DFT results

[DD-RSH-CAM] hexagonal GeO2, iron interstitial (remark: a lower state may be missing; a charge may not be stable; the carriers may be the host's own; this method missed its lab check): most positive stable charge state = 4 e
[DFT-HSE06] triclinic Ge4SeS3 (space group P-1, No. 2), copper interstitial, an ordered alloy (remark: a lower state may be missing; this method missed its lab check): most positive stable charge state = 1 e, lowest stable net charge = -1 e
[DD-RSH-CAM] Al7BN8 (space group Cm), Ca on B's site, an ordered alloy (remark: a further charge may be stable; this method missed its lab check): most positive stable charge state = 1 e, lowest stable net charge = -1 e
[r2SCAN with HSE06 band edges] wurtzite ZnO, silicon-for-oxygen substitution: most positive stable charge state = 6 e
[DD-RSH-CAM] cubic Sc2O3 (space group Ia-3), Au on Sc's site, on the 24d site with 6 O neighbours at a mean 2.12 Å (remark: the carriers may be the host's own; a charge may not be stable): most positive stable charge state = 2 e
[r2SCAN with HSE06 band edges] tetragonal BaTiO3, argon interstitial (remark: the perfect host is probably unstable at 0 K; a lower state may be missing; the carriers may be the host's own; a further charge may be stable; the guest may have taken a host atom's site): most positive stable charge state = 2 e, lowest stable net charge = 0.00 e
[DD-RSH-CAM] HfZrO4 (space group P-1), Li on Hf's site, an ordered alloy (remark: a further charge may be stable): most positive stable charge state = 1 e, lowest stable net charge = -3 e
[r2SCAN with HSE06 band edges] sphalerite (ZnS), bismuth-for-sulfur substitution (remark: this method missed its lab check): most positive stable charge state = 2 e, lowest stable net charge = -1 e
[DFT-HSE06] cubic Al4Sb3As (space group P-43m, No. 215), cadmium-for-aluminum substitution, an ordered alloy (remark: a further charge may be stable; not checked against measurements): most positive stable charge state = 0.00 e, lowest stable net charge = -1 e
[DD-RSH-CAM] tetragonal Al2SbAs (space group P-4m2, No. 115), barium-for-aluminum substitution, an ordered alloy (remark: this method missed its lab check): most positive stable charge state = 1 e, lowest stable net charge = -1 e
[DFT-HSE06] beta-Ga2O3, sodium-for-gallium substitution, on the 4i site with 6 O neighbours at a mean 1.99 Å (remark: a charge may not be stable; a further charge may be stable): most positive stable charge state = 1 e
[DD-RSH-CAM] GaAlSb2 (space group P-4m2), Zr on Al's site, an ordered alloy (remark: this method missed its lab check): most positive stable charge state = 1 e, lowest stable net charge = 0.00 e
[DFT-HSE06] body-centered tetragonal NbO2 (space group I4_1/a, No. 88), carbon-for-oxygen substitution, on the 16f site with 3 Nb neighbours at a mean 2.04 Å (remark: a further charge may be stable; a lower state may be missing): most positive stable charge state = 0.00 e, lowest stable net charge = -2 e
[DFT-HSE06] monoclinic InAl7N8 (space group Cm, No. 8), manganese interstitial, an ordered alloy (remark: a lower state may be missing; this method missed its lab check): most positive stable charge state = 3 e, lowest stable net charge = 0.00 e
[r2SCAN+rVV10 with HSE06 band edges] As2Se3 (space group C2/m), interstitial Ag (remark: a lower state may be missing; this method missed its lab check): most positive stable charge state = 1 e
[r2SCAN with HSE06 band edges] zinc blende BN, lead-for-boron substitution (remark: a further charge may be stable; this method missed its lab check): most positive stable charge state = 1 e, lowest stable net charge = 0.00 e
[DD-RSH-CAM] cubic Zn4SeS3 (space group P-43m, No. 215), gold interstitial, an ordered alloy (remark: a lower state may be missing; a further charge may be stable; this method missed its lab check): most positive stable charge state = 1 e, lowest stable net charge = -1 e
[DFT-HSE06] InAl3P4 (space group P-43m), Ba on Al's site, an ordered alloy (remark: a further charge may be stable; not checked against measurements): most positive stable charge state = 2 e, lowest stable net charge = -1 e
[r2SCAN with HSE06 band edges] ζ-Nb2O5, iron interstitial (remark: a lower state may be missing; a further charge may be stable): most positive stable charge state = 5 e, lowest stable net charge = 0.00 e
[DFT-HSE06] orthorhombic MgZnO2 (space group Pmc2_1, No. 26), cerium-for-zinc substitution, an ordered alloy (remark: a further charge may be stable; not checked against measurements): most positive stable charge state = 2 e, lowest stable net charge = 0.00 e
[r2SCAN+rVV10 with HSE06 band edges] cubic In3AlAs4 (space group P-43m, No. 215), iridium-for-aluminum substitution, an ordered alloy: most positive stable charge state = 2 e
[DD-RSH-CAM] cubic MgZn3Se4 (space group P-43m, No. 215), germanium-for-magnesium substitution, an ordered alloy: most positive stable charge state = 2 e, lowest stable net charge = 0.00 e
[DD-RSH-CAM] tetragonal PbTiO3, platinum-for-lead substitution (remark: a further charge may be stable; a charge may not be stable): most positive stable charge state = 4 e
[DD-RSH-CAM] cubic InAl3As4 (space group P-43m, No. 215), sodium-for-aluminum substitution, an ordered alloy (remark: a further charge may be stable): most positive stable charge state = 0.00 e, lowest stable net charge = -2 e
[DD-RSH-CAM] rutile (TiO2), lead-for-titanium substitution (remark: a further charge may be stable): most positive stable charge state = 0.00 e, lowest stable net charge = -2 e
[r2SCAN with HSE06 band edges] orthorhombic Si2CN4 (space group Aea2, No. 41), silver-for-carbon substitution (remark: a further charge may be stable): most positive stable charge state = 1 e, lowest stable net charge = -3 e
[r2SCAN with HSE06 band edges] cubic Ga3AlP4 (space group P-43m, No. 215), molybdenum-for-gallium substitution, an ordered alloy (remark: a further charge may be stable): most positive stable charge state = 1 e, lowest stable net charge = -1 e
[DFT-HSE06] YAG (Y3Al5O12) (space group Ia-3d), Cr on Y's site (remark: the carriers may be the host's own; a charge may not be stable; this method missed its lab check): most positive stable charge state = 2 e
[DFT-HSE06] B1 PbSe, arsenic interstitial (remark: a lower state may be missing; a charge may not be stable; a further charge may be stable; this method missed its lab check): most positive stable charge state = 3 e
[r2SCAN+rVV10 with HSE06 band edges] alpha-As2Te3, nickel interstitial (remark: a lower state may be missing; a further charge may be stable; a charge may not be stable; this method missed its lab check): most positive stable charge state = 2 e, lowest stable net charge = 0.00 e
[DD-RSH-CAM] tellurobismuthite (Bi2Te3), molybdenum interstitial (remark: a lower state may be missing; a further charge may be stable; this method missed its lab check): most positive stable charge state = 3 e, lowest stable net charge = 0.00 e
[r2SCAN+rVV10 with HSE06 band edges] 2H-MoSe2, iron-for-molybdenum substitution (remark: a further charge may be stable; this method missed its lab check): most positive stable charge state = 1 e